Computed values

Formula & Symmetry & Case & Functional & Computed bandgap energy [eV] \\
\hline
HfSc$_{2}$Mg (10$\bar{1}$0) & R$\bar{3}$m, No. 166 & slab thickness = 5.5 Å & HSE06 & 0.00 \\
BaSrGe4Sb4 & P2/m & - & LDA & 0.00 \\